DFT results

When Sr on the Si site (Sr_Si) in alpha-silicon nitride (direct coordinates 0.08 0.51 0, Wyckoff symbol 6c) is calculated with r²SCAN with HSE06 band edges, the zero-phonon transition energy for electron capture by the q = -1 defect is 2.96 eV, the reorganization energy for electron capture by the q = -1 defect is 0.87 eV, the mean phonon energy ħω for electron capture at q = -1 is 91 meV, the lower bound on the HR factor for electron capture at charge -1 is 9.5, the classical barrier for nonradiative electron capture in the -1 charge state is 1.26 eV and the emission peak energy for radiative electron capture in charge state -1 is 2.09 eV.

When F on O's site in BiMg2O2(PO4) [Pnma] (site 8d at 0.0 0.5 0.83) is calculated with r²SCAN with HSE06 band edges, the zero-phonon energy for hole capture at a centre of charge -1 is 3.66 eV, the Franck–Condon relaxation energy on hole trapping by the -1 charge state is 1.41 eV, the average vibrational quantum for hole capture by a center of charge -1 is 39 meV, the classical barrier for nonradiative hole capture in charge state -1 is 0.90 eV, the PL peak position for radiative hole capture by the -1 charge state is 2.25 eV and the free-to-bound emission linewidth at room temperature (hole capture in charge state -1) is 0.69 eV.

When B on the C site (B_C) in 4H-silicon carbide [P6_3mc] (2a site at (0, 0, 0.19)) is calculated with r²SCAN with HSE06 band edges, the zero-phonon transition energy for electron capture by the q = 0 defect is 2.28 eV, the reorganization energy for electron capture by the q = 0 defect is 0.22 eV, the mean phonon energy ħω for electron capture at q = 0 is 89 meV, the lower bound on the HR factor for electron capture at charge 0 is 2.5, the classical barrier for nonradiative electron capture in the 0 charge state is 4.83 eV and the emission peak energy for radiative electron capture in charge state 0 is 2.06 eV.

When a Zr-on-Sr antisite (Zr_Sr) in strontium hexafluorozirconate [Cmme] is calculated with r²SCAN with HSE06 band edges (remark: further charges may be stable), the zero-phonon energy for hole capture at a centre of charge +1 is 6.22 eV, the Franck–Condon relaxation energy on hole trapping by the +1 charge state is 1.92 eV, the average vibrational quantum for hole capture by a center of charge +1 is 52 meV, the classical barrier for nonradiative hole capture in charge state +1 is 2.41 eV, the PL peak position for radiative hole capture by the +1 charge state is 4.30 eV and the free-to-bound emission linewidth at room temperature (hole capture in charge state +1) is 0.85 eV.

We ran DD-RSH-CAM on Li on Sr's site in SrHfO3 [Pnma] and found that its zero-phonon transition energy for electron capture by the q = 0 defect is 5.31 eV, its reorganization energy for electron capture by the q = 0 defect is 1.35 eV, its mean phonon energy ħω for electron capture at q = 0 is 52 meV, its lower bound on the HR factor for electron capture at charge 0 is 26.2, its classical barrier for nonradiative electron capture in the 0 charge state is 2.89 eV and its emission peak energy for radiative electron capture in charge state 0 is 3.96 eV.

When a native Te interstitial (Te_i) in BiSbTe3 [P2/m] is calculated with r²SCAN+rVV10 with HSE06 band edges, the zero-phonon transition energy for electron capture by the q = +4 defect is 0.38 eV, the reorganization energy for electron capture by the q = +4 defect is 0.07 eV, the emission peak energy for radiative electron capture in charge state +4 is 0.31 eV and the FWHM at room temperature of the luminescence from electron capture by a centre of charge +4 is 0.14 eV.

When O on the P site (O_P) in Cd2SnSiP4 [I-4] is calculated with r²SCAN with HSE06 band edges (remark: further charges may be stable), the zero-phonon energy for hole capture at a centre of charge 0 is 1.04 eV, the Franck–Condon relaxation energy on hole trapping by the 0 charge state is 0.49 eV, the average vibrational quantum for hole capture by a center of charge 0 is 23 meV, the classical barrier for nonradiative hole capture in charge state 0 is 0.15 eV, the PL peak position for radiative hole capture by the 0 charge state is 0.54 eV and the free-to-bound emission linewidth at room temperature (hole capture in charge state 0) is 0.39 eV.

When a native N interstitial (N_i) in magnesium germanium nitride [Cm] is calculated with r²SCAN with HSE06 band edges, the zero-phonon transition energy for electron capture by the q = 0 defect is 0.82 eV, the reorganization energy for electron capture by the q = 0 defect is 0.68 eV, the mean phonon energy ħω for electron capture at q = 0 is 93 meV, the lower bound on the HR factor for electron capture at charge 0 is 7.3 and the classical barrier for nonradiative electron capture in the 0 charge state is 0.01 eV.

When Cr on the Mg site (Cr_Mg) in magnesium germanium arsenide [I-42d] is calculated with HSE06, the zero-phonon energy for hole capture at a centre of charge -1 is 1.29 eV, the Franck–Condon relaxation energy on hole trapping by the -1 charge state is 0.11 eV, the PL peak position for radiative hole capture by the -1 charge state is 1.17 eV and the free-to-bound emission linewidth at room temperature (hole capture in charge state -1) is 0.18 eV.

We ran r²SCAN with HSE06 band edges on O on the P site (O_P) in Zn2Ge2AsP3 [C2] (site multiplicity 2, Wyckoff letter b, coordinates 0, 0.76, 0.5) and found that its zero-phonon energy for hole capture at a centre of charge 0 is 0.96 eV, its Franck–Condon relaxation energy on hole trapping by the 0 charge state is 0.25 eV, its average vibrational quantum for hole capture by a center of charge 0 is 20 meV, its lower bound on the HR factor for hole capture at charge 0 is 12.4, its classical barrier for nonradiative hole capture in charge state 0 is 0.50 eV and its PL peak position for radiative hole capture by the 0 charge state is 0.71 eV.

When O on I's site in Rb3Tl2I5 [C2/m] (site 2c at 0 0 0.5) is calculated with r²SCAN+rVV10 with HSE06 band edges, the zero-phonon transition energy for electron capture by the q = 0 defect is 2.79 eV, the reorganization energy for electron capture by the q = 0 defect is 0.62 eV, the mean phonon energy ħω for electron capture at q = 0 is 8 meV, the lower bound on the HR factor for electron capture at charge 0 is 80.5, the classical barrier for nonradiative electron capture in the 0 charge state is 1.92 eV and the emission peak energy for radiative electron capture in charge state 0 is 2.18 eV.

We ran r²SCAN with HSE06 band edges on K on the Ba site (K_Ba) in BaSr2AlO4F [I4/mcm] (remark: further charges may be stable) and found that its zero-phonon transition energy for electron capture by the q = 0 defect is 5.03 eV, its reorganization energy for electron capture by the q = 0 defect is 1.22 eV, its mean phonon energy ħω for electron capture at q = 0 is 57 meV, its lower bound on the HR factor for electron capture at charge 0 is 21.4, its classical barrier for nonradiative electron capture in the 0 charge state is 2.97 eV and its emission peak energy for radiative electron capture in charge state 0 is 3.81 eV.

We ran r²SCAN with HSE06 band edges on a native S interstitial (S_i) in CdZn2S3 [Cc] and found that its zero-phonon transition energy for electron capture by the q = +1 defect is 2.19 eV, its reorganization energy for electron capture by the q = +1 defect is 0.40 eV, its mean phonon energy ħω for electron capture at q = +1 is 34 meV, its lower bound on the HR factor for electron capture at charge +1 is 11.7, its classical barrier for nonradiative electron capture in the +1 charge state is 1.99 eV and its emission peak energy for radiative electron capture in charge state +1 is 1.79 eV.

We ran r²SCAN with HSE06 band edges on a native Mg interstitial (Mg_i) in α-magnesium pyrovanadate (remark: further charges may be stable) and found that its zero-phonon energy for hole capture at a centre of charge +1 is 2.70 eV, its Franck–Condon relaxation energy on hole trapping by the +1 charge state is 1.02 eV, its average vibrational quantum for hole capture by a center of charge +1 is 79 meV, its lower bound on the HR factor for hole capture at charge +1 is 12.9, its classical barrier for nonradiative hole capture in charge state +1 is 0.69 eV and its PL peak position for radiative hole capture by the +1 charge state is 1.68 eV.

We ran r²SCAN with HSE06 band edges on a H interstitial (H_i) in Ca5ZnO6 [C2/m] and found that its zero-phonon energy for hole capture at a centre of charge -1 is 3.26 eV, its Franck–Condon relaxation energy on hole trapping by the -1 charge state is 1.82 eV, its PL peak position for radiative hole capture by the -1 charge state is 1.44 eV and its free-to-bound emission linewidth at room temperature (hole capture in charge state -1) is 0.81 eV.

When O vacancy in AlVO4 [C2/m] (site 4i at 0.14 0 0.01) is calculated with r²SCAN with HSE06 band edges (remark: further charges may be stable), the zero-phonon energy for hole capture at a centre of charge +1 is 2.45 eV, the Franck–Condon relaxation energy on hole trapping by the +1 charge state is 0.75 eV, the average vibrational quantum for hole capture by a center of charge +1 is 92 meV, the lower bound on the HR factor for hole capture at charge +1 is 8.2, the classical barrier for nonradiative hole capture in charge state +1 is 0.95 eV and the PL peak position for radiative hole capture by the +1 charge state is 1.70 eV.